Calculated properties

compound; space group; theory; remark; total magnetic moment per atom [Bohr magnetons per atom]
orthorhombic PrIrGe; Pnma; PBE; 4f moments left out; 0.0
double perovskite Ba2LuTaO6; -; r2SCAN; -; 0.0
Mn2H3; P-3m1; r2SCAN; -; 0.0
tetragonal TcMn6Ir6; P4/m; r2SCAN; -; 0.0
monoclinic Cs2TlBiSb2; Cm; r2SCAN+rVV10; -; 0.0
hexagonal Ba3ZnAl2Si3; P-62m; r2SCAN; -; 0.1
triclinic MgMo2S4; P-1; r2SCAN; -; 0.0
monoclinic Mn7Ni2Sb8; Cm; r2SCAN; -; 1.5
monoclinic H2Cl2O5; P21/m; r2SCAN+D4; -; 0.0
hexagonal ZrMoC2; P63/mmc; r2SCAN; -; 0.0
orthorhombic CrCl2; Pnnm; r2SCAN+rVV10; -; 0.0
cubic HfNbRu2; Fm-3m; PBE; -; 0.0
orthorhombic Li3Sc3Ni2Sn3; Imm2; r2SCAN; -; 0.0
Lu2ThPt2; R-3; r2SCAN; -; 0.0
orthorhombic Cr5As3; Pnma; r2SCAN+rVV10; the magnetic order is undecided; 0.5
MgZnTeSe; Cc; HSEsol; -; 0.0
hexagonal B8Se6S9; P63/m; HSE06+D3; -; 0.0
InI2; I41; PBE; -; 0.0
tetragonal Sm2SbN; P4/nmm; r2SCAN; 4f moments left out; 0.0
trigonal BaMnO2; P3121; PBE; -; 0.0
tetragonal MgCdSiS4; I-4; r2SCAN+rVV10; -; 0.0
Ir5Zn6; R-3m; r2SCAN; -; 0.0
Cs2AuP; Cmcm; PBE; -; 0.0
trigonal GeSi2O6; P32; r2SCAN; -; 0.0